Computed values

crystal & space group & functional & remark & result & measured \\
\hline
Mn$_2$ZrS$_6$ & P$\bar{3}$m1, trigonal & r2SCAN+rVV10 & the magnetic order is undecided & largest atomic magnetic moment 3.15 μB; J$_s$ 0.39 T; energy by which FM order is favored over the best competing order 0.0 meV per magnetic atom & - \\
GdIrIn & P$\bar{6}$2m, hexagonal & r²SCAN & - & largest atomic magnetic moment 7.09 μB; J$_s$ 0.00 T; magnitude of the spin polarisation of the Fermi-level density of states 0.00 %; energy by which FM order is favored over the best competing order -4 meV per magnetic atom & - \\
Y$_{11}$Al$_{20}$MoO$_{48}$ & F222, orthorhombic & r²SCAN & - & largest atomic magnetic moment 1.86 μB; J$_s$ 0.04 T & - \\
AlZr$_3$N$_2$ & P6$_3$/mmc, hexagonal & r2SCAN+rVV10 & the magnetic order is undecided & largest atomic magnetic moment 0.08 μB; J$_s$ 0.06 T; magnitude of the spin polarisation of the Fermi-level density of states 53 %; energy by which FM order is favored over the best competing order 3 meV per magnetic atom & - \\
Ra$_4$ZrRu$_3$O$_{12}$ & R$\bar{3}$m, rhombohedral & r²SCAN & - & largest atomic magnetic moment 1.13 μB; J$_s$ 0.00 T; energy by which FM order is favored over the best competing order -46 meV per magnetic atom & - \\
GdFeNi4 & Cmmm & r²SCAN & - & largest atomic magnetic moment 7.16 μB; J$_s$ 0.39 T; magnitude of the spin polarisation of the Fermi-level density of states 42 %; energy by which FM order is favored over the best competing order -33 meV per magnetic atom & GdFeNi4 (P6/mmm): saturation moment per atom 0.542 μB \\
infinite-layer SrCuO$_2$ & P4/mmm, tetragonal & r²SCAN & - & largest atomic magnetic moment 0.46 μB; J$_s$ 0.00 T; energy by which FM order is favored over the best competing order -31 meV per magnetic atom & - \\
MnCo$_7$ & Im$\bar{3}$m, cubic & r²SCAN & - & largest atomic magnetic moment 3.40 μB; J$_s$ 2.19 T; magnitude of the spin polarisation of the Fermi-level density of states 59 %; energy by which FM order is favored over the best competing order 188 meV per magnetic atom & - \\
Sm$_2$MnRhO$_6$ & P2$_1$/c, monoclinic & HSE & 4f moments left out & largest atomic magnetic moment 3.25 μB; J$_s$ 0.00 T; energy by which FM order is favored over the best competing order -5 meV per magnetic atom & - \\
Lu8AgGe3O20 & P1 & r²SCAN & the magnetic order is undecided & largest atomic magnetic moment 0.61 μB; J$_s$ 0.00 T & - \\
YCr(BO$_3$)$_2$ & R$\bar{3}$, rhombohedral & HSE & the magnetic order is undecided & largest atomic magnetic moment 2.49 μB; J$_s$ 0.00 T; energy by which FM order is favored over the best competing order 0.0 meV per magnetic atom & - \\
PuCoSi$_2$ & P2$_1$/m, monoclinic & r²SCAN & - & largest atomic magnetic moment 4.71 μB; energy by which FM order is favored over the best competing order -80 meV per magnetic atom & - \\
PtSc$_7$Mo$_{12}$O$_{48}$ & P1, triclinic & r²SCAN & the magnetic order is undecided & largest atomic magnetic moment 0.49 μB; J$_s$ 0.01 T; energy by which FM order is favored over the best competing order 0.0 meV per magnetic atom & - \\
PtSi$_7$O$_{16}$ & C2, monoclinic & r²SCAN & the magnetic order is undecided & largest atomic magnetic moment 0.70 μB; J$_s$ 0.06 T; energy by which FM order is favored over the best competing order 0.0 meV per magnetic atom & - \\
Y7Cu16FeO32 & C2 & r2SCAN+U & the magnetic order is undecided & largest atomic magnetic moment 4.05 μB; J$_s$ 0.06 T; energy by which FM order is favored over the best competing order -22 meV per magnetic atom & - \\
Cu$_5$O$_2$(AsO$_4$)$_2$ & P$\bar{1}$, triclinic & r2SCAN+U & - & largest atomic magnetic moment 0.70 μB; J$_s$ 0.00 T; energy by which FM order is favored over the best competing order -12 meV per magnetic atom & - \\
W$_2$O$_3$I$_4$ & C2/m, monoclinic & r2SCAN+D4 & the magnetic order is undecided & largest atomic magnetic moment 0.05 μB; J$_s$ 0.01 T; magnitude of the spin polarisation of the Fermi-level density of states 3 %; energy by which FM order is favored over the best competing order -5 meV per magnetic atom & - \\
Co$_8$ScO$_4$(PO$_4$)$_3$F$_4$ & P1, triclinic & r2SCAN+U & - & largest atomic magnetic moment 2.87 μB; J$_s$ 0.00 T; energy by which FM order is favored over the best competing order -20 meV per magnetic atom & - \\
Ba$_8$Zr$_7$WO$_{24}$ & Pm$\bar{3}$m, cubic & r2SCAN0 & - & largest atomic magnetic moment 0.89 μB; J$_s$ 0.00 T & - \\
Ba$_3$NbO$_6$ & P1, triclinic & r²SCAN & the magnetic order is undecided & largest atomic magnetic moment 0.53 μB; J$_s$ 0.07 T; energy by which FM order is favored over the best competing order 0.0 meV per magnetic atom & - \\
Sr$_7$W$_{16}$SbO$_{48}$ & P1, triclinic & HSE & the magnetic order is undecided & largest atomic magnetic moment 0.39 μB; J$_s$ 0.01 T & - \\
Ti$_2$CoNi & P4/mmm, tetragonal & r²SCAN & - & largest atomic magnetic moment 1.47 μB; J$_s$ 0.00 T; magnitude of the spin polarisation of the Fermi-level density of states 0.00 %; energy by which FM order is favored over the best competing order -22 meV per magnetic atom & - \\
Lu$_{12}$FeTa$_3$O$_{28}$ & C2, monoclinic & r²SCAN & the magnetic order is undecided & largest atomic magnetic moment 2.32 μB; J$_s$ 0.06 T; energy by which FM order is favored over the best competing order -1 meV per magnetic atom & - \\
ZnMnO3 & R-3 & r²SCAN & the magnetic order is undecided & largest atomic magnetic moment 2.52 μB; J$_s$ 0.72 T; energy by which FM order is favored over the best competing order 0.0 meV per magnetic atom & - \\